First-principles data

## slab of hexagonal wurtzite Al₀.₇₅Sc₀.₂₅N(0001) in contact on both sides with the B-terminated surface of short-circuited ZrB₂(0001) electrodes, 8 cation planes thick, ordered alloy with zigzag chains of the rarer cation, AlB2-type ZrB2 strained to fit the film, abrupt single-domain model
LDA on r2SCAN+rVV10 geometries results
remark: not checked against measurements
out-of-plane electric field in the film (negative when opposite to the polarization): 6.1 MV/cm

## wurtzite GaN(0001) film sandwiched between Ti-terminated TiN(111) electrodes under short-circuit conditions, 8 cation planes thick, rock-salt TiN strained to fit the film, abrupt single-domain model
PBEsol in Quantum ESPRESSO on r2SCAN+rVV10 geometries results
remark: not checked against measurements; the electrode is strained by up to 6.6%; carriers spilled into the film in r2SCAN+rVV10, so barriers and fields reflect a pinned band edge, not the interface
out-of-plane electric field in the film (negative when opposite to the polarization): 3.1 MV/cm

## metal-ferroelectric-metal stack of (001)-oriented P4mm BaTiO₃ and Al(001) electrodes at zero bias, 16 cation planes thick, ending in TiO2 below and BaO above, fcc Al strained to fit the film, abrupt single-domain model, polarized away from the top interface
TASK on r2SCAN+rVV10 geometries results
remark: not checked against measurements; an electrode reconstructed; carriers spilled into the film in r2SCAN+rVV10, so barriers and fields reflect a pinned band edge, not the interface
out-of-plane electric field in the film (negative when opposite to the polarization): 0.9 MV/cm

## orthorhombic (Pca2_1) Hf₀.₅Zr₀.₅O₂(111) ferroelectric capacitor with Ru(0001) electrodes at zero bias, 6 cation planes thick, ordered alloy, hcp Ru strained to fit the film, abrupt single-domain model, polarization counted from cubic fluorite, with Y in place of all the outermost cations and 1/2 O removed for each outermost cation at its top interface, polarized toward the top interface
r2SCAN+rVV10 results
remark: not checked against measurements
out-of-plane electric field in the film (negative when opposite to the polarization): 1.9 MV/cm

## a shorted capacitor of tetragonal (P4mm) BaTiO3 (001) between VO2-ended SrVO3(001) electrodes, 17 cation planes thick, ending in BaO, cubic perovskite SrVO3 strained to fit the film, abrupt single-domain model
PBEsol on r2SCAN+rVV10 geometries results
remark: not checked against measurements; carriers spilled into the film in r2SCAN+rVV10, so barriers and fields reflect a pinned band edge, not the interface
out-of-plane electric field in the film (negative when opposite to the polarization): -1.7 MV/cm

## shorted MIM capacitor with a wurtzite AlN(0001) dielectric and Cu(001) electrodes, 8 cation planes thick, fcc Cu strained to fit the film, abrupt single-domain model
r2SCAN+rVV10 results
remark: not checked against measurements; the electrode is strained by up to 6.4%
out-of-plane electric field in the film (negative when opposite to the polarization): -5.0 MV/cm

## wurtzite AlN(0001) capacitor with Ru(0001) electrodes under short-circuit boundary conditions, 10 cation planes thick, hcp Ru strained to fit the film, abrupt single-domain model
TASK on r2SCAN+rVV10 geometries results
remark: not checked against measurements; sensitive to the k-mesh
out-of-plane electric field in the film (negative when opposite to the polarization): 0.7 MV/cm

## shorted Hf₀.₅Zr₀.₅O₂-based FeCAP (Pca21 phase, (111) orientation) with Au(111) electrodes, 6 cation planes thick, ordered alloy, fcc Au strained to fit the film, abrupt single-domain model, polarization counted from cubic fluorite
RPBE on r2SCAN+rVV10 geometries results
remark: not checked against measurements; the electrode is strained by up to 7.2%; an electrode reconstructed
out-of-plane electric field in the film (negative when opposite to the polarization): -2.3 MV/cm

## orthorhombic (Pca2_1) Hf₀.₅Zr₀.₅O₂(001) ferroelectric capacitor with W(110) electrodes at zero bias, 8 cation planes thick, ordered alloy, bcc W strained to fit the film, abrupt single-domain model, polarization counted from cubic fluorite, with 1/2 O added for each outermost cation at its top interface, polarized away from the top interface
RPBE on r2SCAN+rVV10 geometries results
remark: not checked against measurements
out-of-plane electric field in the film (negative when opposite to the polarization): 1.1 MV/cm

## a shorted capacitor of wurtzite AlN (0001) between RuO2-ended SrRuO3(001) electrodes, 8 cation planes thick, cubic perovskite SrRuO3 strained to fit the film, single domain
r2SCAN+rVV10 results
remark: not checked against measurements; an electrode reconstructed; an interface reacted; sensitive to spin
out-of-plane electric field in the film (negative when opposite to the polarization): -5.1 MV/cm

## shorted capacitor of wurtzite Al0.67Sc0.33N (0001) on Pt(111) and under Al(111), 8 cation planes thick, ordered alloy with zigzag chains of the rarer cation, fcc Pt and fcc Al strained to fit the film, abrupt single-domain model, polarized away from the top interface
LDA on r2SCAN+rVV10 geometries results
remark: not checked against measurements; an electrode reconstructed
out-of-plane electric field in the film (negative when opposite to the polarization): 6.2 MV/cm

## (001)-oriented SrRuO₃/P4mm-PbTiO₃/SrRuO₃ heterostructure with SrO-terminated electrodes under short-circuit boundary conditions, 17 cation planes thick, ending in TiO2, at -3% biaxial strain, cubic perovskite SrRuO3 strained to fit the film, abrupt single-domain model
TASK on r2SCAN+rVV10 geometries results
remark: not checked against measurements; sensitive to spin; carriers spilled into the film in r2SCAN+rVV10, so barriers and fields reflect a pinned band edge, not the interface
out-of-plane electric field in the film (negative when opposite to the polarization): -9.1 MV/cm

## a shorted capacitor of wurtzite AlN (0001) between N-ended TiN(111) electrodes, 8 cation planes thick, rock-salt TiN strained to fit the film, abrupt single-domain model
self-consistent HSE06 on r2SCAN+rVV10 geometries results
remark: not checked against measurements; an electrode reconstructed; sensitive to the k-mesh; a hybrid is unreliable in the metal
out-of-plane electric field in the film (negative when opposite to the polarization): 2.8 MV/cm

## a shorted capacitor of wurtzite GaN (0001) between NiAl(110) electrodes, 8 cation planes thick, CsCl-type NiAl strained to fit the film, abrupt single-domain model
PBEsol on r2SCAN+rVV10 geometries results
remark: not checked against measurements; a band edge is near the Fermi level in r2SCAN+rVV10, so carriers may spill into the film
out-of-plane electric field in the film (negative when opposite to the polarization): 4.2 MV/cm

## shorted MIM capacitor with a wurtzite AlN(0001) dielectric and Al(111) electrodes, 8 cation planes thick, fcc Al strained to fit the film, abrupt single-domain model
PBEsol on r2SCAN+rVV10 geometries results
remark: not checked against measurements; an electrode reconstructed
out-of-plane electric field in the film (negative when opposite to the polarization): 0.4 MV/cm

## a shorted capacitor of polar (Pca21) Hf0.5Zr0.5O2 (001) between Pt(110) electrodes, 8 cation planes thick, ordered alloy, fcc Pt strained to fit the film, abrupt single-domain model, polarization counted from cubic fluorite
TASK on r2SCAN+rVV10 geometries results
remark: not checked against measurements; the electrode is strained by up to 5.7%; an electrode reconstructed
out-of-plane electric field in the film (negative when opposite to the polarization): 3.0 MV/cm